compound & case & method & remark & ΔE$_f$ (q = 0) at a hydrostatic volume change ΔV/V$_0$ = -1.5% [meV] & ΔE$_f$ (q = 0) at a hydrostatic volume change ΔV/V$_0$ = +1.5% [meV] & formation enthalpy change of the defect in charge state 0 with -2% equibiaxial strain in the (001) plane [meV] & formation enthalpy change of the defect in charge state 0 with +2% equibiaxial strain in the (001) plane [meV] & ΔE^f (q = 0, σ ∥ [100], ε = -1%) [meV] & ΔE^f (q = 0, σ ∥ [100], ε = +1%) [meV] \\
\hline
monoclinic HfO$_2$ & Y–Sc complex (Y$_\text{Hf}$–Sc$_\text{Hf}$), minimum-energy configuration at every charge state & hybrid DFT (HSE06) & not checked against measurements & 156 & -144 & 232 & -285 & 75 & -75 \\